DFT results

Crystal & Space group & System & Method & Remark & Result \\
\hline
HfMoO4 & Cmmm & neutral Hf vacancy, 24-atom cell & PBEsol+SOC & - & density of states within about 0.4 eV of the Fermi level 0.234 states/eV per atom; net spin moment of the cell 3.993 μB; largest spin moment on one atom 0.906 μB; largest orbital moment on one atom, in size 0.056 μB \\
Fr₅Br₂I₃ (110) surface & C2/m & film thickness 15.2 Å & HSE12 & - & ionization energy 6.01 eV \\
RbNaSe (100) surface & P4/nmm & film thickness 12.0 Å & MGGAC & - & ionization energy 4.07 eV \\
NaCu₂H₂Se₂O₁₀ & C2/m & neutral O monovacancy (V_O) (site 1 of 4), simulation box of 34 atoms & PBEsol+DMFT & - & largest lasting moment of a d shell in the paramagnet 0.977 μB; largest instantaneous moment of a d shell 1.147 μB \\
HfTa₂MoC₄ & I4̄m2 & - & HSE12s & - & density of states within about 0.4 eV of the Fermi level 0.312 states/eV per atom \\
In₂Ga₂As₃Sb (010) surface & Cm & film thickness 8.4 Å & r2SCAN & - & calculated smallest direct gap 1.215 eV \\
MnCoPt₂Ni₂ (001) surface & P2/m & film thickness 19.0 Å & HSE06 & - & calculated band gap 0.00 eV \\
HfPd₆In & P4/mmm & - & HSE06 & doubtful: the average over energy may be far from the value at the Fermi level itself, and can even change the other way & density of states within about 0.4 eV of the Fermi level 0.205 states/eV per atom \\
SrAu₂AgAl₂ (112̄0) surface & P3̄m1 & film thickness 8.8 Å & r2SCAN+rVV10 & - & density of states within about 0.2 eV of the Fermi level 0.476 states/eV per atom \\
HfPt2S6 & R-3 & - & HSE06+D3 & - & lattice constant a 6.030 Å; lattice constant c 17.66 Å; density 6.819 g/cm³; mean distance to the nearest neighbour 2.402 Å; mean spacing of the layers 5.886 Å \\
Ca₅Bi₃ & P6₃/mcm & As dopant on a Bi site (As_Bi), substituted fraction x = 1/12 & r2SCAN & - & substitution energy -0.50 eV \\
LaFAt2 & R3m & - & PET-MAD-S 1.6+D3(BJ) (machine-learned potential) & - & shear modulus (Hill average) 14.50 GPa; Young's modulus (Hill average) 36.82 GPa; elastic constant C11 67.58 GPa; elastic constant C12 31.19 GPa; elastic constant C13 6.84 GPa; elastic constant C33 36.21 GPa \\